We ran RS-DDH on NaAg2AlCl6 [R3] and found that its theoretical bandgap energy is 5.55 eV.
We ran HSE on ScFeB2O6 [R-3] (remark: not the ground state) and found that its theoretical bandgap energy is 3.61 eV.
When SrZrCu2Zn2 [P-3m1] (on the lattice of SrZrPt2Zn2) is calculated with HSE, the theoretical bandgap energy is 0.00 eV.
When Mg2C3 [C2/m] is calculated with CAM-B3LYP, the theoretical bandgap energy is 4.94 eV.
We ran HSE on GaIn₄AsP₄ [Imm2] and found that its theoretical bandgap energy is 1.21 eV.
When CdHg2S2Se [Cmc21] is calculated with M06, the theoretical bandgap energy is 1.55 eV.
We ran TPSS on Cd2ZnS2Te [P3m1] and found that its theoretical bandgap energy is 0.00 eV.
When Zn₃CaO₄ [P-43m] is calculated with HSE, the theoretical bandgap energy is 3.12 eV.
When selenious anhydride [P2₁2₁2₁] is calculated with HSE, the theoretical bandgap energy is 4.80 eV.
We ran HSE on HgCd₅Se₄Te₂ [P3m1] and found that its theoretical bandgap energy is 0.58 eV.
When 4H-ZnS [P63mc] (at 7.5 GPa) is calculated with evGW@r²SCAN, the theoretical bandgap energy is 4.43 eV. In experiments on ZnS (4H, P63mc) at ambient pressure, the band gap is 3.85 eV.
When BiAg₃K₃P [R3m] is calculated with HSE, the theoretical bandgap energy is 1.74 eV.